r2SCAN run on tetragonal GeP4SiZn2 [I-4] finished: mean atomic volume = 19 Å3/atom
LDA run on rhombohedral ClF6K [R-3], under uniaxial strain of +1.5% in the [11-20] direction finished: mean atomic volume = 13 Å3/atom
PET-OMat-S (machine-learned potential) run on tetragonal AlCo4In5Ni2 [I4/mmm] finished: mean atomic volume = 15 Å3/atom
SCAN+rVV10 run on trigonal NbTa2W3 [P-3m1] finished: mean atomic volume = 16 Å3/atom
vdW-DF3-opt2 run on orthorhombic Co2TaTi3 [Fmm2] finished: mean atomic volume = 15 Å3/atom
rVV10 run on monoclinic Cl6Hg2Mg [C2/m] finished: mean atomic volume = 25 Å3/atom
PBEsol run on wolframite-type MoNiO4, ε_biax = -1% in the (001) plane (remark: not the ground state) finished: mean atomic volume = 10 Å3/atom
PET-MAD-S 1.6 (machine-learned potential) run on tetragonal Sb2Sn2TiZr [P4mm] finished: mean atomic volume = 23 Å3/atom
vdW-DF3-opt1 run on rhombohedral CsScTe2 [R3m] finished: mean atomic volume = 35 Å3/atom
PET-OMAD-S (machine-learned potential) run on BaMg3Te4 [Pm-3m] finished: mean atomic volume = 31 Å3/atom
SevenNet-0 (machine-learned potential) run on trigonal N2S2Ti3Zr [P3m1] finished: mean atomic volume = 13 Å3/atom
r2SCAN run on MnFe3 [Pm-3m] (remark: doubtful) finished: mean atomic volume = 10 Å3/atom
PBEsol run on orthorhombic CGe8Si [Imm2] finished: mean atomic volume = 20 Å3/atom
vdW-DF3-opt2 run on TaW5 [Cmmm] finished: mean atomic volume = 16 Å3/atom
LDA run on cubic Au3Te4V [P-43m] finished: mean atomic volume = 28 Å3/atom
LDA run on rhombohedral Cd3S3Se2Zn2 [R3m] finished: mean atomic volume = 23 Å3/atom